Calculated properties

HSE06 gives Al substituting for In in Sr3Ag9In2 (C2/m) (1 in 4) (remark: doubtful: it includes the strain energy of another functional's geometry) a substitutional energy of 0.4 eV. PBEsol predicts that Nb substituting for Ti (next to 1 Pd and 13 Ti) in Ti4Pd (I4/mmm) (1 in 20) has a substitutional energy of -0.1 eV. OFR2 predicts that a Ti dopant on a Ge site in Bi2Ge3O9 (P6_3/m) (1/6 substitution) (remark: doubtful: it includes the strain energy of another functional's geometry) has a substitutional energy of -4.1 eV. SevenNet-0 (machine-learned potential) gives a Co dopant on a Ni site (site 2 of 2) in Ni3Si8Ti (R-3m) (1/12 substitution) a substitutional energy of -0.4 eV. MACE-MPA-0 (machine-learned potential) predicts that a Mn dopant on a Co site in Co2Yb (Fd-3m) (1/16 substitution) has a substitutional energy of 0.4 eV. r²SCAN+SOC predicts that a Sr dopant on an Y site (next to 2 Al, 10 Y and 1 Zn) in Al2Y8Zn (P-1) (1/24 substitution) (remark: doubtful: it includes the strain energy of another functional's geometry) has a substitutional energy of 0.7 eV. r²SCAN+SOC gives a Sb dopant on a S site (site 1 of 3) in MoS3Se7Ta4 (Cm) (1/9 substitution) (remark: doubtful: it includes the strain energy of another functional's geometry) a substitutional energy of 2.6 eV. PET-OMat-S (machine-learned potential) gives a P dopant on a Ga site in chalcopyrite CuGaS2 (1/8 substitution) a substitutional energy of 2.9 eV.